DFT results

Compound & Functional & Remark & Result \\
\hline
gas-phase dissociative ionization e⁻ + GaMe3 → GaMe2 + CH3⁺ + 2 e⁻ & CCSD(T)//ωB97X-D3(BJ) & not checked against measurements & thermochemical threshold energy at 0 K 13.07 eV \\
the reaction MoO2Cl2* + SiH3* → MoO2Cl* + SiH3Cl* on Mo/Si-terminated tetragonal MoSi2(110) & rev-vdW-DF2 & this method missed its lab check & activation barrier from the separately adsorbed reactants 0.70 eV \\